Computed values

Calculations on Ag5Ba6Zn in Cmmm, no. 65 with r2SCAN yield a cell volume per atom of 34 Å^3/atom.